compound & symmetry & theory & remark & formation energy from the elements [eV per atom] & measured \\
\hline
Y$_{4}$AuAl$_{3}$ & Pmm2 & DFT (LDA) & doubtful: it includes the strain energy of another functional's geometry & -0.52 & - \\
Ir$_{2}$HgGa & P4$_{2}$/mmc & MS-B86bl & - & 0.18 & - \\
DyIrAl$_{2}$ & Cmcm & DFT (r2SCAN) & not the ground state; doubtful: it includes the strain energy of another functional's geometry & -0.92 & - \\
TiNbRh$_{6}$In$_{4}$ & Cmmm & DFT (r2SCAN) & - & -0.56 & - \\
Pd$_{4}$Cu$_{3}$Sn & I4/mmm & PET-MAD-S 1.6 (machine-learned potential) & - & -0.27 & - \\
Cs2SiF6 & Fm-3m & hybrid DFT (HSE06) & doubtful: it includes the strain energy of another functional's geometry & -3.31 & formation enthalpy -2801 kJ/mol (298 K) \\
Cu$_{3}$S$_{2}$Se & R3m & DFT (r2SCAN) & - & -0.25 & - \\
Co$_{2}$Ni$_{2}$PtAl$_{5}$ & P2/m & DFT (r2SCAN) & - & -0.69 & - \\
SrAu$_{2}$GeTe$_{4}$ & I222 & DFT (r2SCAN) & doubtful: it relaxed to a cell whose proportions differ from the given one's by over 8% & -0.54 & - \\
YPb$_{2}$ & I4$_{1}$/amd & DFT (r2SCAN) & - & -0.26 & YPb2 (phase not stated): formation enthalpy -0.3859 eV/atom (direct isoperibol calorimetry) \\
TlAuSe & Cmcm & DFT (PBEsol) & - & -0.15 & - \\
HfNbSe$_{2}$Te$_{2}$ & P3m1 & rev-vdW-DF2 & doubtful: it includes the strain energy of another functional's geometry & -0.83 & - \\
ordered Mo$_{0.5}$W$_{0.5}$S$_{3}$ & P4mm & AM05 & doubtful: it includes the strain energy of another functional's geometry & -0.05 & - \\
RbPbAs & P63mc & DFT (PBEsol) & - & -0.31 & - \\
ordered Sn$_{2}$BTe$_{0.5}$Se$_{0.5}$ & P-6m2 & DFT (r2SCAN) & - & 0.36 & - \\
ScInBr$_{6}$ & Fm-3m & DFT (r2SCAN) & - & -1.39 & - \\